First-principles data

Compound	Space group	System	Functional	Remark	Result
HfZrO4	Pc	Ta on Hf's site, polar orthorhombic phase, Hf and Zr in alternate (001) planes, charge -1, spin 1, about C1 symmetry, nucleus: Ta with 7 O at 2.11 to 2.30 Å, part of the defect and with the most spin	HSE06	transition-metal guests' couplings missed their lab check; much of the isotropic part may be the PAW potential's error; the PAW potential made test molecules' isotropic parts too large; the orbital term is left out, and may be large; the isotropic part lacks core polarization; in a test radical the isotropic part was over 25% off the all-electron value	principal ¹⁸¹Ta HFCC (lowest in magnitude) -402 MHz; ¹⁸¹Ta principal hyperfine constant of second-largest magnitude -442 MHz; largest-magnitude principal value of A(¹⁸¹Ta) -455 MHz
AlOs	Pm-3m	Pd in solid solution, element-rich limits at μ_i = μ_i(pure element) or where a vacancy formation energy reaches zero, other compounds neglected	PBEsol on r2SCAN geometries	the same calculation in r2SCAN missed its lab check; this route is in doubt	Q (V_Os mechanism, equilibrium, Os-rich, from the most stable site) 4.33 eV; activation energy for Al-vacancy-mediated diffusion at equilibrium under Os-rich conditions, referenced to the most stable site 8.48 eV; activation energy for Os-vacancy-mediated diffusion at equilibrium under Al-rich conditions, referenced to the most stable site 3.62 eV; Q (V_Al mechanism, equilibrium, Al-rich, from the most stable site) 10.60 eV